Compound & Space group & Functional & Electron self-trapping energy [eV] & Separation between the self-trapped electron level and the bottom of the conduction band [eV] \\
\hline
KMgBO3 & P213 & r2SCAN & 0.30 & 2.63 \\